First-principles data

## orthorhombic AlTa (Cmmm, orthorhombic), (010)-oriented surface
the study of adsorption in the RPA (on RPBE's orbitals and structures) results
RPA energy of atop CO relative to its most stable non-atop site: 0.26 eV

## orthorhombic InNi2Tm2 (Cmmm, orthorhombic), (111)-oriented surface, sites: 2
the study of adsorption in the RPA (on RPBE's orbitals and structures) results
RPA energy of atop CO relative to its most stable non-atop site: 0.04 eV

## orthorhombic Ni4YSi (Cmmm, orthorhombic), (110)-oriented surface
the study of adsorption in the RPA (on RPBE's orbitals and structures) results
RPA energy of atop CO relative to its most stable non-atop site: -0.04 eV